Computed values

| compound | space group | functional | maximum spin moment within an atomic sphere [μB] |
|---|---|---|---|
| Co2 Pu1 Si2 | I4/mmm | r2SCAN | 4.70 |
| O6 Sr2 Ta1 Ti1 | P-1 | r²SCAN+U | 0.64 |